## HgGe$_3$Si$_4$As$_2$ [C2]
self-consistent phonons (a learned potential corrected by r2SCAN+rVV10, on DFT's structure as the potential relaxed it when warm) results
SCPH stabilisation temperature with a machine-learned force field corrected to the r2SCAN level: 0.0 K
SCPH anharmonicity σ at room temperature excluding zero-point fluctuations (interatomic potential corrected to the r2SCAN level): 0.17
static-limit frequency of the lowest-lying mode that doubles the unit cell, from SCPH at room temperature with a machine-learned potential corrected to the r2SCAN level: 41 cm⁻¹
static SCPH frequency of the lowest zone-center optical mode at room temperature using an r2SCAN-corrected MLIP: 59 cm⁻¹
static frequency of the lowest zone-center optical phonon, if polar, at room temperature (SCPH, r2SCAN-corrected potential): 59 cm⁻¹
minimum static SCPH frequency in the supercell at room temperature with a machine-learned potential corrected to r2SCAN: 38 cm⁻¹

## Sr$_2$CdBiAs [Cmc2$_1$]
self-consistent phonons (a learned potential corrected by r2SCAN+rVV10, on DFT's structure as the potential relaxed it when warm) results
SCPH stabilisation temperature with a machine-learned force field corrected to the r2SCAN level: 0.0 K
SCPH anharmonicity σ at room temperature excluding zero-point fluctuations (interatomic potential corrected to the r2SCAN level): 0.23
static-limit frequency of the lowest-lying mode that doubles the unit cell, from SCPH at room temperature with a machine-learned potential corrected to the r2SCAN level: 21 cm⁻¹
static SCPH frequency of the lowest zone-center optical mode at room temperature using an r2SCAN-corrected MLIP: 45 cm⁻¹
static frequency of the lowest zone-center optical phonon, if polar, at room temperature (SCPH, r2SCAN-corrected potential): 45 cm⁻¹
minimum static SCPH frequency in the supercell at room temperature with a machine-learned potential corrected to r2SCAN: 14 cm⁻¹